Simulation summary

Si diffusion along the coincidence interface of Mo(110) with Ta-terminated WC-type TaN(0001), lattices matched 15:14 by surface cells, in-plane rotation 0.4°, TaN lattice strained to fit by 1.4% and -0.7% by r²SCAN (remark: this method missed its lab check; an idealized interface; may depend on the cell's width) => E_m of the Si interstitial/interstitialcy along [1̄11] 2.85 eV